First-principles data

## interstitial B at the Σ5 (210)[001] symmetric tilt grain boundary in fluorite NiSi$_2$, area per solute atom of 1.30 nm²
RPBE results
remark: not checked against measurements
segregation energy for the energetically preferred site, interstitial solute in bulk NiSi$_2$ as reference (negative = stable segregation): -3.11 eV

## interstitial C at the Si-terminated NiSi$_2$(111) ∥ Ta-terminated WC-prototype TaN(0001) coincidence interface, one solute atom per 0.88 nm², with TaN strained -1% and -1% to fit a 7:12 surface-cell match at 10.9° rotation
r2SCAN meta-GGA results
remark: not checked against measurements; an idealized interface, with no sites tried inside the TaN
segregation energy for the energetically preferred site, interstitial solute in bulk NiSi$_2$ as reference (negative = stable segregation): -2.72 eV

## interstitial F at the coincidence interface of Si-terminated NiSi2(111) with Ti-terminated TiN(111), most stable interstitial site, one solute atom per 0.88 nm², matched at 7:12 surface cells, rotated by 10.9°, TiN strained by -2.8% and -2.8%
r2SCAN meta-GGA results
remark: not checked against measurements; an idealized interface, with no sites tried inside the TiN
E$_{seg}$ relative to a bulk NiSi$_2$ interstitial site (negative = bound): -2.59 eV

## interstitial F at the metastable form of the coincidence interface of Si-terminated NiSi2(111) with O-terminated α-quartz SiO2(0001), one solute atom per 0.88 nm², with SiO$_2$ strained 2.4% and 2.4% to fit a 7:4 surface-cell match at 19.1° rotation
r2SCAN meta-GGA results
remark: not checked against measurements; an idealized interface, with no sites tried inside the SiO2; the partner has distorted; the clean interface may be only metastable
segregation energy for the energetically preferred site, interstitial solute in bulk NiSi$_2$ as reference (negative = stable segregation): -4.01 eV